{"formula": "YNi4Ga", "sg": "Cmmm", "xc": "HISS", "lowest Γ-point phonon frequency excluding acoustic modes (imaginary reported as negative) [cm-1]": 101.1}
{"formula": "AgInSn", "sg": "Amm2", "xc": "GGA-PBEsol", "lowest Γ-point phonon frequency excluding acoustic modes (imaginary reported as negative) [cm-1]": 42.46}